Simulation summary

amorphous InGaZnO4 with a low mass density of 5.24 g cm⁻³, In atom (neighbours O at 2.11, 2.12 and 2.20 Å; nearest metal Zn at 2.98 Å; 2.15 Å from the defect) with the most spin in its sphere at an O vacancy holding one H (charge 0; as H on metal; the missing O was bonded to 1 In and 2 Zn; nearest metals Zn at 1.6 Å, Zn at 2.0 Å, In at 2.1 Å, Zn at 3.8 Å and In at 4.0 Å) | LAK on r²SCAN geometries (remark: not checked against measurements; a learned potential made the glass; it may ionize in a larger cell; the isotropic part lacks core polarization; this form is never the stable one in HSE06) | isotropic hyperfine interaction with the indium-115 nucleus: 6850 MHz | ¹¹⁵In A-tensor principal value (smallest by absolute value): 6777 MHz | middle eigenvalue of the In-115 hyperfine matrix (ordered by magnitude): 6778 MHz | A_max(¹¹⁵In) (hyperfine principal value of largest magnitude): 6993 MHz
amorphous In-Ga-Zn oxide (In:Ga:Zn = 4:1:1), In atom (neighbours O at 2.10, 2.11, 2.15 and 2.19 Å; nearest metal In at 3.26 Å; 2.07 Å from the defect) with the most spin in its sphere at an O vacancy with one H 2.9 Å away (charge 0; as H on metal; the missing O was bonded to 3 In and 1 Zn; the metals nearest to the vacant site are In at 2.1 Å, In at 2.2 Å, Zn at 2.3 Å, In at 2.3 Å and In at 3.6 Å) | HSE06 on r²SCAN geometries (remark: not checked against measurements; a learned potential made the glass; it may ionize in a larger cell; this method's Ga and In couplings were 30 to 70% too small in two measured radicals; the isotropic part lacks core polarization; this form is never the stable one in HSE06) | isotropic hyperfine interaction with the indium-115 nucleus: 3063 MHz | ¹¹⁵In A-tensor principal value (smallest by absolute value): 3009 MHz | middle eigenvalue of the In-115 hyperfine matrix (ordered by magnitude): 3013 MHz | A_max(¹¹⁵In) (hyperfine principal value of largest magnitude): 3168 MHz